DFT results

[DFT-r2SCAN] orthorhombic UPtSi (space group #63): magnetic moment = 0.00 μB per atom
[DFT-PBE] cubic YIrSi (space group #198): magnetic moment = 0.00 μB per atom